- orthorhombic Al2InAs2Sb in Imm2, No. 44: PBE+D3(BJ) formation energy -0.22 eV per atom
- hexagonal WTaSe4 in P-6m2, No. 187: PBE+D3(BJ) volume 20.6 Å³/atom
- Mg14AlGa in Amm2: CHGNet 0.3.0 (machine-learned potential) volume 22.0 Å³/atom
- monoclinic Pt8GeSi7 in Cm, No. 8, -0.5% biaxial strain in the (010) plane: PBEsol mean density of states in a window of roughly ±0.4 eV centred on EF 0.249 states/eV per atom, energy relative to the unstrained structure 0.515 meV/atom, average in-plane stress (tensile positive) -1.086 GPa
- scheelite-type PbWO4 in I41/a: PET-OMAD-S (machine-learned potential) compression modulus 70 GPa; vs experiment: bulk modulus 64 GPa (scheelite type, 298 K, K' fixed at 4)
- AlB3N2P2 in P3m1, +1.2% biaxial strain in the (0001) plane: GFN1-xTB (tight binding) volume 11.0 Å³/atom
- orthorhombic CrTa2C3 in Immm, No. 71: PBEsol net magnetization 0.34 μ_B/atom
- orthorhombic AlIn2AsSb2 in F222, No. 22, -1.5% biaxial strain in the (001) plane: LDA mean density of states in a window of roughly ±0.2 eV centred on EF 0.397 states/eV per atom
- monoclinic Sn4Cu9Ag3 in Pm, No. 6, +3% uniaxial strain along [001]: SevenNet-l3i5 (machine-learned potential) volume 15.8 Å³/atom
- trigonal BiSnCuAu in P3m1, No. 156, +2% biaxial strain in the (11-20) plane: PBE mean density of states in a window of roughly ±0.2 eV centred on EF 0.441 states/eV per atom, mean Fermi speed 7.961 10⁵ m/s, energy relative to the unstrained structure 4.666 meV/atom, average in-plane stress (tensile positive) 1.573 GPa
- monoclinic HgCd3STe3 in Pm, No. 6, +1% biaxial strain in the (100) plane: r2SCAN volume 33.2 Å³/atom
- monoclinic Sn2Ag3Au3 in Pm, No. 6, +4.5% shear strain between [001] and [010]: PBEsol mean nearest-neighbour distance 2.847 angstrom, shortest Sn–neighbor distance in the first coordination shell 2.880 angstrom, distance from tin to the furthest atom in its first coordination sphere 3.140 angstrom